With r2SCAN, we obtain for Ce2MnN3 (space group Immm) a theoretical bandgap of 0.0 eV.
With r2SCAN+U, we obtain for BaCo(PO4)2 (space group R-3) (at 300 K) a 3rd-order/2nd-order force ratio in percent for thermal displacements with classical statistics of 15, a percentage contribution of four-phonon processes to the scattering of heat-carrying phonons of 6 and a tunnelling contribution as a percentage of thermal conductivity of 5.